Calculations on one As dopant at a first-layer Mo lattice site of the Mo(111) slab with rev-vdW-DF2 (remark: this method missed its lab check on pure metals) yield a reaction energy of As-for-Mo substitution by AsH₃ gas, with 3/2 H₂(g) and solid Mo as by-products of -3.02 eV and a segregation energy relative to the equivalent site 5.2 Å below the surface (negative if this site is favored) of -2.86 eV.

Calculations on F interstitial in amorphous In-Zn-O (In:Zn = 1:5) (fluoride when the charge is -1, F bridging Zn, In and In at 2.10, 2.21 and 2.28 Å respectively, Fermi level at the CB minimum, chemical potential set by ½F₂) with HSE06 (remark: a learned potential made the glass; not checked against measurements; one site in one model) yield an energy required to form the defect in charge state -1 of -3.25 eV.

With PBE0-D3(BJ)//ωB97X-D3(BJ), we obtain for gas-phase PH₃⁺ formation via e⁻ + AgCl(PH₃) → AgCl + PH₃⁺ + 2e⁻ (remark: not checked against measurements) a thermochemical threshold at 0 K of 11.09 eV.

With r²SCAN+rVV10, we obtain for a 180° domain wall of (010) orientation in Hf₀.₈₇₅Ti₀.₁₂₅O₂ in its polar orthorhombic Pca2_1 structure (tetragonal distortion pattern preserved across the wall, polar layers aligned, single random configuration of 216 sites) a single-domain lattice constant a of 5.212 Å, a lattice constant b (of a single domain) of 4.979 Å and a unit-cell edge c of a single domain of 5.015 Å.

With HSE06+D3(BJ) + transition-state theory with a kT/h prefactor, we obtain for an N monovacancy near the interface of h-BN-capped monolayer WSe₂ (1.9 Å into the h-BN from interface 1, total charge +1, reaction: the N vacancy + H2 → 2 H on its cations) (remark: one path at one site in one model; an end point may not be fully relaxed; may include a change elsewhere in the stack; not checked against measurements) a decadic logarithm of the forward rate constant in 1/s, corrected for zero-point energy, at 125 °C of 10.6, a decadic logarithm of the forward rate constant in 1/s, corrected for zero-point energy, at 400 °C of 11.8, a log10 k_−1 (k_−1 in s⁻¹, reverse step, ZPE-corrected) at 125 °C of -11.6 and a log10 k_−1 (k_−1 in s⁻¹, reverse step, ZPE-corrected) at 400 °C of -1.3.

With optB88-vdW//r²SCAN+rVV10, we obtain for the reaction O-[C3H9Si]* + Si2Cl6 → O-Si(SiCl3)Cl2* + [C3H9Si]Cl at a full inhibitor layer of (dimethylamino)trimethylsilane (bound by SiMe3(NMe2) + H* → SiC3H9* + C2H7N; 0.7 per nm²) on methylated amorphous SiO2 (a model of SiOCH), with 2.8 Si-CH3 and 1.4 OH per nm² (1.45 nm² cell) (remark: not checked against measurements; an unconfirmed saddle; one patch of a glass that a learned potential made; the slab may have a lower form) an ETS − E(separated reactants) of 1.71 eV and an activation energy Ea referenced to the adsorbed state of 2.43 eV.

With RPBE on rescaled rev-vdW-DF2 geometries, we obtain for Ge_Al in Al₃Ta(110) (Al-terminated, top-plane site) (remark: the same calculation in rev-vdW-DF2 missed its lab check on pure metals) a substitution energy of Ge for Al relative to bulk Ge and bulk Al of -0.05 eV and a segregation energy relative to the equivalent site 5.3 Å below the surface (negative if this site is favored) of -0.64 eV.

Calculations on loss of O⁻ from gaseous (COF)₂⁻ to give CFCFO (parent molecule: oxalyl fluoride) with ωB97M-V//ωB97X-D3(BJ) (remark: not checked against measurements; a ground state's spin is unsure) yield a dissociation energy at 0 K of 7.70 eV.

Calculations on the etch step (*Ge)(*GeH)(*Si)SiH + H2O(g) → (*Ge)(*GeH)(*Si)Si(OH) + H2(g) (H2O replacing H) on Si₀.₅Ge₀.₅(100)-2×1 capped with one H per dimer atom (reactant-state bonds at one Si centre: r(Si–H) = 1.49 Å, r(Si–Si) = 2.36 Å, r(Si–Ge) = 2.40/2.45 Å, cell area = 1.22 nm²) with HSE06-D3(BJ)//r²SCAN+rVV10 (remark: not checked against measurements; one random arrangement of the alloy) yield an adsorption energy before reaction (negative if bound) of -0.23 eV, a net reaction energy including product desorption, relative to the separated reactants of -0.48 eV, an energy of reaction from the isolated reactants to the adsorbed products, without desorption of -0.58 eV and an energy of the desorbed gaseous product relative to its adsorbed state of 0.10 eV.

Calculations on adsorbed MoCl₅ on hydroxylated anatase-TiO₂(001), 4.7 terminal OH/nm² (molecular adsorption, coverage 0.78 nm⁻²) with HSE06-D3//r²SCAN+rVV10 (remark: not checked against measurements; the real surface's reconstruction is left out) yield an adsorption energy (negative if bound) of -1.54 eV.

Calculations on the reaction AlH2(iPr-amd)* → AlH(iPr-amd)* + H* on Co(0001) (iPr-amd: N,N'-diisopropylacetamidinate) with r²SCAN+rVV10//rev-vdW-DF2 (remark: this method puts whole depositions too far uphill) yield a reaction energy with each species adsorbed separately of 0.18 eV.

With rev-vdW-DF2, we obtain for the reaction CH2CHO* → CH2CO* + H* on Cu(111) (remark: not checked against measurements) a reaction energy with each species adsorbed separately of 0.71 eV.

Calculations on Cl atom loss from gaseous MoHCl₂ to form MoHCl with B2GP-PLYP-D3(BJ)//ωB97X-D3(BJ) (remark: not checked against measurements) yield a bond dissociation energy at 0 K of 3.97 eV.

With PBEsol, we obtain for wurtzite Al0.67Sc0.33N with Ga on 8.33% of the cation sites ((0001) film at +2% biaxial strain, one quasi-random Al28Sc16Ga4N48 cell, single domain) (remark: not checked against measurements) an elastic tensor component C11 of 279 GPa, an elastic tensor component C12 of 139 GPa, an elastic tensor component C13 of 128 GPa, an elastic tensor component C33 of 143 GPa and an elastic tensor component C44 of 108 GPa.

With harmonic transition-state theory on r²SCAN+rVV10//rev-vdW-DF2, we obtain for the reaction Ni(EtCp)* + O* → Ni(cyclo[C(CHCH3)CHCHCHCH])* + OH* on Ni(111) (remark: the same calculation in rev-vdW-DF2 missed its lab check on barriers; the barrier may be too low, as DFT didn't follow the whole path) a log10 of the forward reaction rate per site in s⁻¹ at unit coverages and 200 °C of 5.9, a log10 of the forward reaction rate per site in s⁻¹ at unit coverages and 300 °C of 7.1, a log10 of the forward reaction rate per site in s⁻¹ at unit coverages and 400 °C of 8.0 and a log10 of the backward rate constant in site⁻¹ s⁻¹ at 300 °C and unit coverages of 7.3.

Calculations on the gas-phase reaction Sc(hmds)3 → Sc(hmds)2 + hmds (hmds: bis(trimethylsilyl)amido) with ωB97M-V//PBE0-D3(BJ) (remark: not checked against measurements) yield a BDE at 298 K of 479.3 kJ/mol, a free energy change ΔG for the reaction at 298 K, 1 bar of 403 kJ/mol, a free energy change ΔG for the reaction at 500 K, 1 bar of 351 kJ/mol and a free energy change ΔG for the reaction at 700 K, 1 bar of 300 kJ/mol.

Calculations on a Ga atom (bonded to 4 O; 3.85 Å from the defect) at interstitial H (charge -1; as H on metal; nearest metals In at 1.8 Å, Ga at 1.9 Å, Ga at 3.2 Å, In at 3.3 Å and Ga at 3.7 Å) in a-In-Ga-O (cation ratio In:Ga = 1:2) with HSE06 on r²SCAN geometries (remark: such values missed their lab check; a learned potential made the glass; usually not the lowest form at this charge) yield a nuclear quadrupole coupling constant C_Q of ⁷¹Ga of -15.8 MHz.

With r²SCAN+rVV10, we obtain for bis(tert-butylimido)bis(dimethylamido)molybdenum adsorbed on a full inhibitor layer of trimethoxy(propyl)silane (bound by Si(nPr)(OMe)3 → SiC5H13O2* + CH3O*; 1.7 per nm²), less one molecule per cell, on clean TiN(100) (supercell area of 1.78 nm²) (remark: not checked against measurements) a molecular E_ads, negative for exothermic adsorption of -1.28 eV.

With r²SCAN+rVV10, we obtain for a C atom (bonded to H, O and 2 C; one of 3 alike) of gaseous triisopropoxooxovanadium (VO(OiPr)3) (free molecule) a C–H bond length of 1.10 Å, a C–O bond length of 1.43 Å and a carbon–carbon bond length of 1.52 Å.

Calculations on the gas-phase dissociative ionization e⁻ + VCl → V + Cl⁺ + 2 e⁻ with B2GP-PLYP-D3(BJ)//ωB97X-D3(BJ) (remark: not checked against measurements; a ground state's spin is unsure) yield a thermochemical threshold at 0 K of 17.07 eV.

Calculations on the gas-phase dissociative ionization e⁻ + SbEt2 → SbEt⁺ + C2H5 + 2 e⁻ with CCSD(T)//ωB97X-D3(BJ) (remark: not checked against measurements) yield a thermochemical threshold at 0 K of 9.93 eV.

With r²SCAN (VASP), we obtain for S on As's site at the intrinsic stacking fault on (111) in GaAs (space group F-43m) (charge +1) a Q_Bader(S), site nearest the fault plane of -0.9 e, a minimum S–Ga separation for the site nearest the fault plane of 2.490 Å, a S off-site displacement (site nearest the fault plane) of 0.00 Å, a net atomic charge of S from Bader analysis, far from the fault of -0.9 e, a shortest nearest-neighbour distance d(S–Ga) at a site remote from the fault of 2.490 Å and an off-center displacement of S far from the fault of 0.00 Å.

Calculations on gaseous Ga(SMe)3⁺ (doublet, cation of: tris(methanethiolato)gallium) with ωB97X-D3(BJ) yield a Hirshfeld partial charge on gallium of 0.43 e, a least positive Hirshfeld charge on one methanethiolato ligand of 0.04 e, a most positive Hirshfeld charge on one methanethiolato ligand of 0.48 e, a Hirshfeld spin population on the Ga atom of 0.02, a lowest Hirshfeld spin population on one methanethiolato ligand of 0.02 and a highest Hirshfeld spin population on one methanethiolato ligand of 0.95.

With rev-vdW-DF2, we obtain for Zn-doped stepped Rh(211) (one dopant atom on the Rh site 0.7 Å below the surface) (remark: this method missed its lab check on pure metals) a substitution energy of Zn for Rh relative to bulk Zn and bulk Rh of -1.12 eV and a segregation energy relative to the equivalent site 4.5 Å below the surface (negative if this site is favored) of -0.82 eV.

Calculations on an inhibitor layer of phenylphosphonic acid (bound by PhPO3H2 → PC6H6O3* + ½ H2) on bare Ru(0001) (1.57 nm² cell, 0.6 molecules per nm²) with r²SCAN+rVV10 yield a fraction of the surface shadowed by the molecules' van der Waals spheres of 0.30, a largest pinhole diameter of 7.9 Å and a mean top-atom height of the adsorbed molecules above the surface of 4.6 Å.

With PBEsol + Boltzmann transport, we obtain for In1 Ir1 Li2 (space group F4̄3m) (remark: the same calculation in r2SCAN missed its lab check) an electron mean free path at 295 K, ρλ/ρph of 15.3 nm and a current-weighted electron mean free path at 295 K of 16.4 nm.

Calculations on the gas-phase dissociative electron attachment e⁻ + GeMe2(OMe)2 → GeMe(OMe)2 + CH3⁻ with B2GP-PLYP-D3(BJ)//ωB97X-D3(BJ) (remark: not checked against measurements) yield a thermochemical threshold at 0 K of 3.46 eV.

Calculations on Ir_In in c-In₂O₃ (ground-state configuration in each charge state) with r2SCAN (remark: not checked against measurements) yield a lowest eigenvalue of the elastic dipole tensor in charge state 0 (positive for lattice expansion) of -7.5 eV, an intermediate eigenvalue of the elastic dipole tensor in charge state 0 (positive for lattice expansion) of -4.5 eV and a largest principal value of the elastic dipole tensor in charge state 0 (positive for lattice expansion) of -4.5 eV.

Calculations on the CoSi(100) slab with one Cu atom substituted at the Si site 4.4 Å below its Co/Si-terminated surface with BEEF-vdW on rescaled rev-vdW-DF2 geometries (remark: the same calculation in rev-vdW-DF2 missed its lab check on pure metals; the clean slab may be magnetic) yield a substitution energy of Cu for Si relative to bulk Cu and bulk Si of 1.68 eV.

Calculations on the gas-phase reaction MoOCl4 → MoOCl3 + Cl with a collision-limit estimate on ωB97M(2)//PBE0-D3(BJ) with Lindemann falloff (remark: not checked against measurements) yield a log10(k_max / s⁻¹) at 300 °C in 100 Pa N₂, with k_max an upper bound on the rate constant of -2.4.

With r2SCAN, we obtain for Ru-site Rh in amorphous Ru₅₀Ti₅₀ (arithmetic mean over sites) (remark: a learned potential made the glass) a Bader charge of Rh of -1.23 e, a Bader volume of Rh of 19.6 Å³, a magnetic moment on Rh of 0.0 μB and a dNN of Rh of 2.48 Å.

With transition-state theory on optB88-vdW//r²SCAN+rVV10, we obtain for HfCl4 adsorbed on a full inhibitor layer of ethanethiol (bound by EtSH + OH* → C2H5S* + H2O; 3.3 per nm²) on amorphous HfO₂ film surface with an areal OH density of 6.7/nm² (1.19 nm² surface unit cell, gas-phase pressure of 10 Pa) (remark: not checked against measurements; one patch of a glass that a learned potential made; with estimated vibrations) a lg θeq for molecular adsorption at 250 °C, with no reactions considered of -1.1.